Simulation summary

Q: What does r2SCAN+rVV10 give for Pb2CeF8 [C2/m, no. 12]?
A: The Ce 4f PDOS per atom integrated over occupied states is 0.8, the mean energy of the filled cerium 4f states measured from the valence band edge is -2.51 eV, the F 2p PDOS per atom integrated over occupied states is 5.5 and the mean energy of the filled fluorine 2p states measured from the valence band edge is -2.69 eV.